DFT results

Q: What does PET-OMat-S (machine-learned potential) give for strontium hexaboride (Pm3̄m, cubic)?
A: The lowest zone-center optical phonon frequency (negative if imaginary) is 169.7 cm⁻¹.

Q: What does HSE12s give for SrLa2Te2F4 (I4/mmm) (+2% uniaxial strain along [001])?
A: The theoretical smallest direct gap is 1.319 eV.

Q: What does r2SCAN+D3(BJ) give for C2I4O2Pt2 (C2/c)?
A: The theoretical VBM–CBM gap is 1.8 eV.

Task: estimate the vdW-DF result for C₆Cl₄F₈N₂O₆ (P1̄, triclinic).
Answer: theoretical smallest direct gap 3.514 eV

Task: estimate the PET-OMat-S (machine-learned potential) result for Mg5Sn3 (P4/mmm).
Answer: ΔEf -0.1 eV per atom

Q: What does hybrid DFT (HSE06) give for ordered Sn₀.₂₅Si₀.₇₅ (P4̄m2, tetragonal)?
A: The theoretical VBM–CBM gap is 0.6 eV.

Q: What does r2SCAN+rVV10 give for Ge₂O₃ (Pnma, orthorhombic)?
A: The atomic volume is 12 A^3/atom.

Task: estimate the DFT (r2SCAN) result for Ni3Te4 (C2/m).
Answer: atomic volume 20 A^3/atom

Q: What does DFT-PBEsol give for AuCuSnTe3 (P21/m)?
A: The average DOS within approximately ±0.4 eV of the Fermi level is 0.462 states/eV per atom.

Q: What does MN12-SX give for Hf2NbAl (Cmcm) (-3% uniaxial strain along [001])?
A: The average DOS within approximately ±0.2 eV of the Fermi level is 0.541 states/eV per atom.

Task: estimate the DFT-PBEsol result for HfFe₂B₂ (I4/mmm, tetragonal) (biaxially strained by +0.75% in the (001) plane).
Answer: εzz (z normal to the (001) plane) -0.591 %

Task: estimate the DFT-PBEsol result for CoAuSn (I4/mmm, tetragonal).
Answer: atomic volume 17 A^3/atom

Q: What does PET-OMat-S (machine-learned potential) give for RbCd4P2Bi (R-3m)?
A: The compression modulus is 30 GPa.

Task: estimate the PBEsol+DMFT result for CoPdN₃ (R3c, rhombohedral).
Answer: maximum PM-phase persistent d-shell moment 0.141 μB, largest instantaneous d-shell magnetic moment 1.519 μB and effective mass enhancement 1.141

Task: estimate the PBEsol+DMFT result for Co₂₁Ga₂B₆ (Fm3̄m, cubic) (under 4 GPa).
Answer: maximum PM-phase persistent d-shell moment 0.575 μB, largest instantaneous d-shell magnetic moment 1.597 μB and effective mass enhancement 1.739

Q: What does PET-OMAD-S (machine-learned potential) give for ScRhPtSn (I4̄m2, tetragonal) (biaxially strained by +1.5% in the (110) plane)?
A: The atomic volume is 17 A^3/atom.

Task: estimate the MACE-MPA-0 (machine-learned potential) result for UFe₂P₂ (P4/nmm, tetragonal).
Answer: ΔEf -0.8 eV per atom

Task: estimate the hybrid DFT (HSE06) result for Hf3PtCu2Zn3 (P-62m).
Answer: theoretical VBM–CBM gap 0.0 eV

Task: estimate the DFT (r2SCAN) result for Pt2Sn3 (P21/m) (+3% biaxial strain in the (010) plane, other dimensions held).
Answer: average DOS within approximately ±0.2 eV of the Fermi level 0.399 states/eV per atom, strain-induced change in total energy 24.00 meV/atom and average in-plane stress (tensile positive) 5.085 GPa

Task: estimate the SevenNet-l3i5 (machine-learned potential) result for CrFe₂Pt (I4̄m2, tetragonal).
Answer: ΔEf 0.0 eV per atom

Task: estimate the rVV10 result for In₃Te₄ (R3̄m, rhombohedral) (uniaxial strain ε = +0.8% along [11̄00]).
Answer: atomic volume 33 A^3/atom

Q: What does PET-OMat-S (machine-learned potential) give for Pd₂Pt₁₃ (P1̄, triclinic)?
A: The ΔEf is 0.0 eV per atom.

Q: What does DFT-PBEsol give for AgCu₃Zn₄ (P4/mmm, tetragonal) (uniaxial strain ε = +0.75% along [001]) (remark: doubtful: the k-mesh, or the interpolation on it, may be too coarse)?
A: The strain-induced change in total energy is 0.086 meV/atom and the uniaxial stress (+ tensile, − compressive) is 0.141 GPa.

Q: What does DFT-PBEsol give for ScRh₄Al₃ (R3̄m, rhombohedral) (remark: without LO-TO splitting)?
A: The maximum zone-center phonon frequency (no LO-TO splitting) is 334 cm⁻¹.